Simulation summary

Calculations on CoAl (P213) (+3% biaxial strain in the (111) plane) with PET-MAD-S 1.6 (machine-learned potential) yield an energy relative to the unstrained cell of 20.28 meV/atom and a mean in-plane stress, positive in tension of 8.845 GPa.
Calculations on Mg₂CdZnO₄ (P4/mmm) (-1.5% biaxial strain in the (100) plane, other dimensions held) with PW91 yield an energy relative to the unstrained cell of 5.078 meV/atom and a mean in-plane stress, positive in tension of -5.219 GPa.
With CHGNet 0.3.0 (machine-learned potential), we obtain for BN (F4̄3m) (+2% biaxial strain in the (001) plane, other dimensions held) an energy relative to the unstrained cell of 11.48 meV/atom and a mean in-plane stress, positive in tension of 14.91 GPa.
Calculations on FePtPdNi (Pmmm) (+2% uniaxial strain along [010], other dimensions held) with MACE-MPA-0 (machine-learned potential) yield an energy relative to the unstrained cell of 4.838 meV/atom and a uniaxial stress, positive in tension of 5.538 GPa.